First-principles data

When a Ga atom (bonded to 4 O; to 6 O without the defect; 2.61 Å from the defect) at an O vacancy (charge +2; the missing O was bonded to 3 Ga; nearest metals Ga at 2.2 Å, Ga at 2.5 Å, Ga at 2.6 Å, Ga at 2.8 Å and Ga at 3.1 Å) in amorphous In-Ga oxide (In:Ga = 2:1) is calculated with r2SCAN (remark: such values missed their lab check; a learned potential made the glass; the structure isn't a minimum in HSE06), the quadrupole coupling C_Q of ⁷¹Ga is 25.8 MHz and the field-gradient asymmetry η is 0.19.
When a Ga atom (bonded to 4 O; 2.88 Å from the defect) at interstitial H (charge -1; as H on metal; nearest metals Ga at 1.6 Å, Ga at 2.7 Å, Ga at 2.9 Å, Zn at 3.2 Å and Zn at 3.4 Å) in amorphous InGaZnO_x (In/Ga/Zn molar ratio 1/2/1) is calculated with LAK on r2SCAN geometries (remark: such values missed their lab check; a learned potential made the glass; usually not the lowest form at this charge), the quadrupole coupling C_Q of ⁷¹Ga is 19.0 MHz.